Fe5CoPdPt3 intermetallic (space group Pmm2) | PET-OMat-S (machine-learned potential) | bulk modulus: 145 GPa
La3Pd4Ga4 (space group Immm) | GGA-PBEsol | bulk modulus: 90 GPa
CdGePAs (space group I212121) | MACE-MPA-0 (machine-learned potential) | bulk modulus: 59 GPa
MoW2Pt12 intermetallic (space group I4/m) | EAM (force field) | bulk modulus: 228 GPa
Pt2Ga2Al intermetallic (space group P-3m1) | PET-OMAD-S (machine-learned potential) | bulk modulus: 142 GPa
Ta4NbW11 (space group P-4m2) | PET-MAD-S 1.6 (machine-learned potential) | bulk modulus: 204 GPa
hafnium tin sulfide HfSnS4 (space group Imma) | PET-MAD-S 1.6+D3(BJ) (machine-learned potential) | bulk modulus: 46 GPa
barium aluminum tin arsenide Ba2AlSnAs (space group P21/m) | MACE-MPA-0 (machine-learned potential) | bulk modulus: 24 GPa